First-principles data

When dibromogermane [C2/m, #12] (cell parameters taken from GeH2Cl2) is calculated with HSE06+BSE, the refractive index at 589 nm with excitons is 2.599. We ran G0W0+BSE on germanium(IV) selenide [P41212, #92] and found that its refractive index at 589 nm with excitons is 2.920. When GeSe2 (phase not stated) is measured, the refractive index is 2.65 (at 589 nm, least principal value). We ran HSE06+BSE on Al2SiO5 [Pnnm] (+5.4% shear strain between [100] and [001]) and found that its refractive index at 589 nm with excitons is 1.680. When unstrained Al2SiO5 (andalusite, Pnnm) is measured, the refractive index is 1.639. When dimercury diiodide [I4/mmm, #139] (-3% biaxial strain parallel to (001)) is calculated with G0W0+BSE, the refractive index at 589 nm with excitons is 3.382.